Calculated properties

With HSE06 on r²SCAN+rVV10 geometries, we obtain for Yb-substituted AlN in the zinc blende structure, with an Yb cation site fraction of 8.33% (zero external stress, random alloy modelled by one Al44Yb4N48 SQS) (remark: this method missed its lab check; 4f levels left out) a calculated E_gap (counting any defect levels) of 4.31 eV. Calculations on the band of the Mo-F stretch of F bonded to Mo (mixed with the bend of OH bonded to two Al; the higher in wavenumber of 2 such; one mode per cell) at the reacting site before the step O-H* + O-MoF5* → (O)2MoF4* + HF (earlier: MoF6 binds at O-H and loses F as HF) on hydroxylated α-Al2O3(0001), with 15.3 bridging OH per nm² (1.4 nm² cell) with PBEsol (remark: such values missed their lab check in r2SCAN+rVV10) yield a harmonic vibrational frequency of 663 cm-1. Calculations on a Ga atom (neighbours O at 1.85, 1.89 and 1.90 Å; H at 1.66 Å; nearest metal Ga at 2.75 Å; 1.66 Å from the defect) at an O vacancy holding one H (charge 0; as H on metal; the missing O was bonded to 3 Ga; nearest metals Ga at 1.8 Å, Ga at 1.9 Å, Ga at 2.2 Å, Ga at 3.3 Å and In at 3.9 Å) in amorphous ternary oxide containing indium and gallium in a mole ratio of 1 to 5 with r2SCAN (remark: not checked against measurements; a learned potential made the glass; the structure isn't a minimum in HSE06; this method's Ga and In couplings were 30 to 70% too small in two measured radicals; the isotropic part lacks core polarization; this form is never the stable one in HSE06) yield a ⁶⁹Ga isotropic hyperfine coupling constant of 224 MHz, a principal value of A(⁶⁹Ga) with the smallest magnitude of 207 MHz, a principal value of A(⁶⁹Ga) with the second-largest magnitude of 210 MHz and a largest-magnitude principal value of the ⁶⁹Ga hyperfine tensor of 255 MHz. Calculations on the CCCHCH(O)CHCH ring adsorbed on Mo(110) with rev-vdW-DF2 (remark: some starts fell apart, so it may be short-lived) yield a d(O_ads–Mo_surf), shortest of 2.07 Å, a d(C_ads–Mo_surf), shortest of 2.11 Å, an O-C bond length of the adsorbed species of 1.51 Å and a longest C-C bond length in the adsorbate of 1.53 Å. With PBEsol on HSE06 geometries, we obtain for C on O's site in HfZrO4 in Pc (polar orthorhombic phase, Hf and Zr in alternate (001) planes, charge +3, spin 1/2, on the O site with 2 Hf and 2 Zr at a mean 2.19 Å, about C1 symmetry, nucleus: Hf with 6 O at 2.03 to 2.29 Å and 1 C at 2.26 Å, 2.26 Å from the atom with the most spin) a N↑ − N↓ in the atom's Voronoi cell of 0.075 electrons. Calculations on Ge (Fd-3m) with N on 1.56% of the Ge sites (6.8×10²⁰ cm⁻³) (periodic array of neutral dopants, at the undoped r2SCAN lattice, no spin-orbit coupling, conduction band edge taken at L) with HSE06 on r²SCAN geometries (remark: not checked against measurements) yield an undoped-host Γ-valley offset EΓ − Ec of -0.043 eV and an EΔ − E_CBM (undoped, valley at k = 0.81 kX) of 0.323 eV. Calculations on the gas-phase reaction PMe2(OEt) → PMe2 + OEt with a collision-limit estimate on PBE0-D3(BJ) (remark: not checked against measurements) yield an upper-bound log10 k(p→∞) at 200 °C, with k in s⁻¹ of -16.5, an upper-bound log10 k(p→∞) at 300 °C, with k in s⁻¹ of -10.1 and an upper-bound log10 k(p→∞) at 400 °C, with k in s⁻¹ of -5.7. With HSE06-D3(BJ)//r²SCAN+rVV10 with a CCSD(T) cluster correction, we obtain for the etch step (*N)2(*NH)GeF + H2O(g) → (*N)2GeF(OH)···*NH2 (H2O adding across the Ge-N back bond (to *NH); Ge in place of the reacting Si atom) on (0001)-oriented β-Si3N4 covered by NH2 and NH species at respective areal densities of 6.0 and 6.0 per nm² (periodic slab with a lateral area of 1.50 nm²) (remark: r2SCAN+rVV10 missed its lab check on barriers) an activation energy from the adsorbed state of 1.63 eV, a TS energy relative to isolated reactants of 1.19 eV and a reverse barrier of 0.81 eV. With r²SCAN+rVV10, we obtain for the etch step (*O)3SiH + HCl(g) → (*O)2SiHCl + *OH (HCl breaking the Si-O back bond) on α-cristobalite SiO2(101) with 4.9 Si-H per nm² (periodic slab with a lateral area of 1.63 nm²) (remark: charges from the smooth valence density) a Σq_Bader (gas-derived atoms, TS) of -0.04 e and a q_Bader summed over the atoms from the gas (adsorbed product state) of -0.09 e. Calculations on the gas-phase oxidative addition Ir(CH2CHCH2)(CO)2 + SiH2Cl2 → IrH(CH2CHCH2)(SiHCl2)(CO)2 with transition-state theory with Eckart tunneling on ωB97M-V//ωB97X-D3(BJ) (remark: this method missed its lab check on rates; overstated, as the saddle lies below the reactants; may be far slower at low pressure) yield a log10 of the per-collision reaction probability at 100 °C in the high-pressure limit of -5.3, a log10 of the per-collision reaction probability at 200 °C in the high-pressure limit of -5.4, a log10 of the per-collision reaction probability at 300 °C in the high-pressure limit of -5.5 and a log10 of the per-collision reaction probability at 400 °C in the high-pressure limit of -5.6. Calculations on diffusion of the Ni vacancy along the Σ3 (111)[1-10] symmetric tilt grain boundary in fluorite NiSi2 with r2SCAN (remark: not checked against measurements) yield a segregation energy relative to the same defect in bulk NiSi2 (negative = favourable) of -0.14 eV. Calculations on an isolated pair of neutral Ne and Rh atoms (lowest electronic state found, relative to the separate atoms) with scalar-relativistic MP2 (remark: not checked against measurements) yield an interaction energy at a separation of 2.6 Å of 0.157 eV and an interaction energy at a separation of 2.8 Å of 0.087 eV. With PBE0-D3(BJ)//ωB97X-D3(BJ), we obtain for gaseous ZnMe(CH2SiMe3) (name: methyl(trimethylsilylmethyl)zinc) (remark: not checked against measurements; more diffuse functions might bind the anion more; the ion is at best metastable) an EA_adiab of -0.27 eV and an anion VDE of 0.24 eV. Calculations on an additional antimony atom in the amorphous Zr61Ni39 matrix (starting positions at the largest voids, after relaxation, mean over sites) with PBEsol on r²SCAN geometries (remark: the same calculation in r2SCAN missed its lab check; a learned potential made the glass; single hops understate the barrier to diffusion) yield a minimum single-hop barrier of 1.27 eV. Calculations on a substitutional Al impurity at the Zn site complexed with a F interstitial in InGaZnO4 (IGZO) in P2/m (row-ordered Ga/Zn, charge state 0) with r2SCAN (remark: such values missed their lab check) yield an initial-state chemical shift of the oxygen 1s binding energy for one atom 1.8 Å from the centre of the defect, referenced to the perfect lattice of -1.41 eV, an initial-state chemical shift of the oxygen 1s binding energy for one atom 1.9 Å from the centre of the defect, referenced to the perfect lattice of -0.50 eV, an initial-state chemical shift of the oxygen 1s binding energy for one atom 2.1 Å from the centre of the defect, referenced to the perfect lattice of 0.05 eV, an initial-state chemical shift of the oxygen 1s binding energy for one atom 2.4 Å from the centre of the defect, referenced to the perfect lattice of 0.04 eV, an initial-state chemical shift of the oxygen 1s binding energy for one atom 2.8 Å from the centre of the defect, referenced to the perfect lattice of -0.13 eV and an initial-state ΔBE(O 1s) w.r.t. perfect crystal (one atom at r = 3.2 Å from defect center, 3rd highest value of 3 site types at this r) of -0.36 eV. With r²SCAN+rVV10, we obtain for a shorted BaTiO3 FeCAP (P4mm phase, (001) orientation) with RuO2-terminated SrRuO3(001) on both sides (17 cation planes thick, ending in BaO, cubic perovskite SrRuO3 strained to fit the film, abrupt single-domain model, with Pb in place of all the outermost cations at its top interface, polarized toward the top interface, at the interface that the polarization points away from) (remark: not checked against measurements) a number of contacts per unit area between film Ba and electrode Ru atoms of 25.4 per nm², a smallest interatomic separation between film-side Ba and electrode-side Ru of 3.45 Å, an average Ba(film)–Ru(electrode) contact distance of 3.45 Å, a number of contacts per unit area between film Ba and electrode Sr atoms of 6.4 per nm², a smallest interatomic separation between film-side Ba and electrode-side Sr of 3.97 Å and an average Ba(film)–Sr(electrode) contact distance of 3.97 Å. With RPBE on rescaled r²SCAN geometries, we obtain for a freestanding 0.39-nm-thick (100)-oriented thin film of Ir (iridium) in Fm-3m (2-layer slab) (remark: this method missed its lab check on elements' work functions; the relaxation wasn't fully converged) a work function Φ of 5.54 eV. With LDA, we obtain for polar orthorhombic (Pca21) HfO2 with Gd on 6.25% of the cation sites and compensating vacancies on 1.56% of the O sites (coherently strained (111) film, -3% biaxial, disorder represented by one Hf30Gd2O63 quasirandom cell, single ferroelectric domain, 1-axis long, 3-axis parallel to the fluorite-referenced polarization) (remark: not checked against measurements) an elastic constant C11 of 450 GPa, an elastic constant C22 of 414 GPa, an elastic constant C33 of 389 GPa, an elastic constant C23 of 148 GPa, an elastic constant C13 of 169 GPa and an elastic constant C12 of 204 GPa. With HSE06 ΔSCF on r²SCAN+rVV10 geometries, we obtain for a surface Si atom (bonded to H and 2 Si, and to C of the adsorbate; 1.4 Å below the adsorbate-free surface's top heavy atom) beside reacted EtCOOH (inserted into a surface Si-Si bond) on Si(100)-(2×1) slab with one OH at the same end of every dimer in a row and one H at the opposite end (coverage 0.85 × 10¹⁴ cm⁻²) (remark: other products may be lower) an EB(Si 2p3/2) (adsorbate-free surface E_vac = 0, calibrated to one experimental line) of 104.17 eV and a Si 2p3/2 chemical shift referenced to the substrate's own Si 2p3/2 line of 0.48 eV. With r2SCAN, we obtain for wurtzite Al0.67Sc0.33N doped with 8.33% Ga on the cation sites ((0001) film, biaxial strain ε = +3%, one Al28Sc16Ga4N48 quasirandom cell, no domain walls) (remark: the same calculation in r2SCAN+rVV10 missed its lab check) an effective piezoelectric coefficient d33,f of a clamped film along the film normal of 23.25 pm/V. Calculations on the loss of O⁻ from WO2(OH) on gas-phase electron attachment to leave neutral WO(OH) with ωB97M-V//ωB97X-D3(BJ) (remark: not checked against measurements) yield a minimum energy thermochemically required for the reaction at 0 K of 5.64 eV. With ωB97X-D3(BJ), we obtain for gaseous MoOCl(OMe)⁻ (doublet, anion of: chloro(methoxo)oxomolybdenum) a net atomic charge of molybdenum in the Hirshfeld scheme of 0.27 e, a Hirshfeld (stockholder) charge of the terminal O directly attached to the central Mo of -0.47 e, a net atomic charge of chlorine in the Hirshfeld scheme of -0.41 e, a q_Hirshfeld(OMe) of -0.39 e, a Mo Hirshfeld spin population of 0.92 and a net Hirshfeld spin population at the lone O ligand of the central Mo of -0.03. With r²SCAN+rVV10, we obtain for a Pbcn-phase HfO2 supercell with substitutional doping of 6.25 V per 100 cations and 3.12 N per 100 anions (zero external stress, random alloy modelled by one Hf30V2O62N2 SQS) (remark: not checked against measurements) an energy relative to the polar o-phase (Pca2_1) of 38.8 meV per formula unit. Calculations on the reaction O-[C4H12NSi]* + MoO2Cl2 → O-MoO2Cl* + [C4H12NSi]Cl at a full inhibitor layer of bis(dimethylamino)dimethylsilane (bound by SiMe2(NMe2)2 + H* → SiC4H12N* + C2H7N; 3.1 per nm²), less one molecule per cell, on OH-terminated amorphous Ta2O5 (4.7 OH nm⁻²) (at a gas pressure of 10 Pa, in a 1.27 nm² simulation cell) with transition-state theory on r²SCAN+rVV10 (remark: not checked against measurements; one patch of a glass that a learned potential made; the slab has a lower form; with estimated vibrations) yield a lg(A/s⁻¹) for the forward reaction of the adsorbed reactant, T = 400 °C of 11.8 and a lg(k/s⁻¹) for the reaction starting from the adsorbed state, 400 °C of 1.9.